Calculated properties

MgSn2Sb2 (space group Cmc21, No. 36), (010)-oriented surface, 8.6 Å thin film by DFT-HSE06 → calculated smallest direct gap 0.309 eV
Ga3AlN3As (space group Pm, No. 6), In(Ga) (site 4 of 6), 1-in-12 replacement by DFT-HSE06 → density of states within about 0.4 eV of the Fermi level 0.030 states/eV per atom
Y3SbO7 (space group Cmcm, No. 63), Sn(Sb), 1-in-4 replacement by DFT (LDA) (remark: doubtful: it includes the strain energy of another functional's geometry) → substitution energy 0.8 eV
Ti8Ru3Pd (space group P4/mmm) by DFT-r2SCAN → density of states within about 0.4 eV of the Fermi level 0.863 states/eV per atom
MgHfPt2As2 (space group I-42d) by DFT-r2SCAN → energy of formation -0.9 eV per atom
HfTa5C6 (space group P4/mmm), neutral C vacancy (site 4 of 4), 48-atom cell by DFT-PBEsol → density of states within about 0.4 eV of the Fermi level 0.307 states/eV per atom
La2OS2 (space group Ibam, No. 72), La(i)^0, 30-atom cell, μi = μi(pure element) by rSCAN (remark: doubtful: it includes the strain energy of another functional's geometry) → defect formation energy 2.8 eV
Mg4Pd5Bi4 (space group R3m, No. 160) by OFR2 → density of states within about 0.4 eV of the Fermi level 0.359 states/eV per atom
Mo5S7SeTe2 (space group Cm, No. 8), nanosheet, layer count 1 by HISS → calculated smallest direct gap 2.002 eV
Rb3NaAu2BiSb (space group Pm, No. 6) by DFT-r2SCAN → energy of mixing from Rb3NaAu2Sb2 and Rb3NaAu2Bi2 in the Pm structure 2.924 meV/atom
Ge7C (space group Imm2, No. 44), C(Ge)^0 (site 2 of 7), C-rich limit, 32-atom supercell by DFT (LDA) (remark: doubtful: it includes the strain energy of another functional's geometry) → defect formation energy 3.2 eV
CaPd2SiP (space group I4mm, No. 107), Si(Pd)^0, 25-atom cell, μi = μi(pure element) by DFT-HSE06 (remark: doubtful: it includes the strain energy of another functional's geometry) → defect formation energy 1.9 eV
HfCuAl2 (space group P4/mmm, No. 123), Cu(Hf)^0, 32-atom cell, μi = μi(pure element) by SG4 (remark: doubtful: it includes the strain energy of another functional's geometry) → defect formation energy 2.0 eV
La4H3F9 (space group Cm, No. 8) by PET-MAD-S 1.6 (machine-learned potential) → bulk modulus 96 GPa
IrPt (space group P4/nmm, No. 129), (100)-oriented surface, 6.8 Å thin film by r²SCAN+SOC → surface energy 2.5 J/m²
Pb2CuO3 (space group Immm, No. 71) by AM05 → density of states within about 0.4 eV of the Fermi level 0.170 states/eV per atom
Ni2GaGe2 (space group Pmmn, No. 59), (100)-oriented surface, 8.0 Å thin film by r²SCAN+rVV10 → surface energy 1.1 J/m²
GeSb2Te4 (space group R3m, No. 160), Tl(Ge), 1-in-4 replacement by r²SCAN+rVV10 → calculated widest gap near the Fermi level 0.207 eV, calculated gap between filled and empty levels 0.000 eV
Ba2ZnSi3 (space group Fmmm, No. 69), V(Si)^0 (site 2 of 2), 24-atom supercell by r²SCAN+SOC → density of states within about 0.4 eV of the Fermi level 0.436 states/eV per atom
VPt12Zn3 (space group P4/mmm, No. 123), Ni(Pt) (site 2 of 5), 4.17% Ni doping by DFT-PBEsol → density of states within about 0.4 eV of the Fermi level 0.802 states/eV per atom
Ba3SrSn2O8 (space group Amm2, No. 38) by DFT-PBEsol → mean electron mass 0.37 electron masses
PdSe6I2 (space group P-1), sheet, 4 layers by HSE03 → calculated band gap 1.5 eV
AgCdInS3 (space group Cm, No. 8), (010)-oriented surface, 4.1 Å thin film by DFT (LDA) (remark: doubtful: it includes the strain energy of another functional's geometry) → surface energy 0.5 J/m²
HfSSe (space group C2/m, No. 12), nanosheet, 2 monolayers by HISS → calculated band gap 1.8 eV